Computed values

When a neutral Sb antisite on the Cu site (site 1 of 3) in Ba₂Cu₄GeSb₃ in P-4m2, tetragonal (30-atom simulation cell) is calculated with DFT-r2SCAN, the average nearest-neighbor outward relaxation at the defect site is 0.253 angstrom and the max. displacement of host atoms is 0.271 angstrom.